First-principles data

r2SCAN predicts that a free-standing wire, 0.6 nm across and running along [110], of W (wolfram) in Im-3m, No. 229 (temperature 300 K, axial current flow, 8 atoms in the 1D unit cell) (remark: not checked against measurements; magnetic here, unlike the bulk, perhaps spuriously) has a ballistic Landauer conductance of 3.22 G₀, a G_ballistic/A of 0.876 ×10¹⁵ S/m², a ballistic conductance per unit area relative to bulk of 1.11, a CRTA conductivity divided by the bulk value at identical τ of 0.344 and a relative contribution of the majority spin channel to the total ballistic conductance of 63 %.
r2SCAN gives a free-standing wire, 0.64 nm across and running along [0001], of Ru (elemental ruthenium) in P63/mmc, No. 194 (temperature 300 K, axial current flow, 10 atoms in the 1D unit cell) (remark: not checked against measurements; magnetic here, unlike the bulk, perhaps spuriously) a ballistic Landauer conductance of 2.38 G₀, a G_ballistic/A of 0.580 ×10¹⁵ S/m², a ballistic conductance per unit area relative to bulk of 0.345, a CRTA conductivity divided by the bulk value at identical τ of 0.126 and a relative contribution of the majority spin channel to the total ballistic conductance of 43 %.
PBEsol on rescaled r2SCAN geometries predicts that a free-standing 0.99 nm diameter [100] nanowire of NbP in I41md (16 atoms per repeat, as Nb8P8, 300 K, current along the wire) (remark: not checked against measurements) has a G_ball (ΔEF = -0.2 eV) of 3.43 G₀, a G_ball (ΔEF = -0.1 eV) of 3.60 G₀, a G_ball (ΔEF = +0.1 eV) of 4.82 G₀ and a G_ball (ΔEF = +0.2 eV) of 4.81 G₀.
r2SCAN gives a free-standing wire, 0.75 nm across and running along [111], of RhSi (rhodium monosilicide) in P213, No. 198 (wire stoichiometry Rh14Si14, 28 atoms in the 1D unit cell, temperature 300 K, axial current flow) (remark: not checked against measurements; partly reconstructed from the ideal cut; gapped, so only thermal carriers conduct and the value is very unsure) a ballistic Landauer conductance of 0.128 G₀, a G_ballistic/A of 0.0224 ×10¹⁵ S/m², a ballistic conductance per unit area relative to bulk of 0.224 and a CRTA conductivity divided by the bulk value at identical τ of 0.0801.
PBEsol + non-self-consistent spin-orbit coupling on rescaled r2SCAN geometries gives a free-standing wire, 0.59 nm across and running along [111], of AlPt in P213, No. 198 (wire stoichiometry Al8Pt8, 16 atoms in the 1D unit cell, temperature 300 K, axial current flow) (remark: not checked against measurements; partly reconstructed from the ideal cut) a G_ball (ΔEF = -0.2 eV) of 1.10 G₀, a G_ball (ΔEF = -0.1 eV) of 1.02 G₀, a G_ball (ΔEF = +0.1 eV) of 1.21 G₀ and a G_ball (ΔEF = +0.2 eV) of 2.08 G₀.
r2SCAN gives a free-standing 1.04 nm diameter [110] nanowire of Au in Fm-3m (14 atoms per repeat, 300 K, current along the wire) (remark: not checked against measurements) a G_ball (ΔEF = -0.2 eV) of 10.1 G₀, a G_ball (ΔEF = -0.1 eV) of 10.9 G₀, a G_ball (ΔEF = +0.1 eV) of 11.6 G₀ and a G_ball (ΔEF = +0.2 eV) of 12.0 G₀.
PBEsol + non-self-consistent spin-orbit coupling on rescaled r2SCAN geometries gives a free-standing wire, 0.44 nm across and running along [001], of PtSi (platinum monosilicide) in Pnma, No. 62 (wire stoichiometry Pt3Si3, 6 atoms in the 1D unit cell, temperature 300 K, axial current flow) (remark: not checked against measurements; partly reconstructed from the ideal cut; gapped, so only thermal carriers conduct and the value is very unsure) a ballistic Landauer conductance of 0.0140 G₀, a G_ballistic/A of 0.0072 ×10¹⁵ S/m², a ballistic conductance per unit area relative to bulk of 0.0185 and a CRTA conductivity divided by the bulk value at identical τ of 0.0029.
RPBE on rescaled r2SCAN geometries gives a free-standing wire, 1.56 nm across and running along [111], of AlIr in Pm-3m, No. 221 (wire stoichiometry Al37Ir37, 74 atoms in the 1D unit cell, temperature 300 K, axial current flow) (remark: not checked against measurements; the k-mesh may miscount a channel) a G_ball (ΔEF = -0.2 eV) of 7.28 G₀, a G_ball (ΔEF = -0.1 eV) of 10.5 G₀, a G_ball (ΔEF = +0.1 eV) of 8.32 G₀ and a G_ball (ΔEF = +0.2 eV) of 7.70 G₀.
r2SCAN predicts that a free-standing wire, 1.27 nm across and running along [111], of NiAl (nickel monoaluminide) in Pm-3m, No. 221 (wire stoichiometry Al27Ni27, 54 atoms in the 1D unit cell, temperature 300 K, axial current flow) (remark: not checked against measurements) has a G_ball (ΔEF = -0.2 eV) of 11.5 G₀, a G_ball (ΔEF = -0.1 eV) of 11.2 G₀, a G_ball (ΔEF = +0.1 eV) of 15.2 G₀ and a G_ball (ΔEF = +0.2 eV) of 14.9 G₀.
PBEsol on rescaled r2SCAN geometries gives a free-standing 1.35 nm diameter [001] nanowire of CuAl2 in I4/mcm (48 atoms per repeat, as Al32Cu16, 300 K, current along the wire) (remark: not checked against measurements; partly reconstructed from the ideal cut) a ballistic Landauer conductance of 7.31 G₀, a G_ballistic/A of 0.392 ×10¹⁵ S/m², a ballistic conductance per unit area relative to bulk of 0.343 and a CRTA conductivity divided by the bulk value at identical τ of 0.169.
PBEsol + non-self-consistent spin-orbit coupling on rescaled r2SCAN geometries gives a free-standing wire, 0.64 nm across and running along [0001], of Os (osmium) in P63/mmc, No. 194 (temperature 300 K, axial current flow, 10 atoms in the 1D unit cell) (remark: not checked against measurements; functionals differ widely on its moments; run without spin, though it may be magnetic) a ballistic Landauer conductance of 4.95 G₀, a G_ballistic/A of 1.19 ×10¹⁵ S/m², a ballistic conductance per unit area relative to bulk of 0.851 and a CRTA conductivity divided by the bulk value at identical τ of 0.345.
RPBE on rescaled r2SCAN geometries gives a free-standing wire, 1.33 nm across and running along [110], of Ta (elemental tantalum) in Im-3m, No. 229 (temperature 300 K, axial current flow, 36 atoms in the 1D unit cell) (remark: not checked against measurements; functionals differ widely on its moments; the k-mesh may miscount a channel) a G_ball (ΔEF = -0.2 eV) of 11.9 G₀, a G_ball (ΔEF = -0.1 eV) of 9.90 G₀, a G_ball (ΔEF = +0.1 eV) of 11.6 G₀ and a G_ball (ΔEF = +0.2 eV) of 11.4 G₀.